PET-OMat-S (machine-learned potential) run on AgAuGa2Se4 (space group I-4) finished: lowest q = 0 optical phonon frequency ν_opt (minus sign if imaginary) = 10.69 cm^-1
r²SCAN run on K3NaCu2As2 (space group Pm) finished: mean atomic volume = 26 Å³ per atom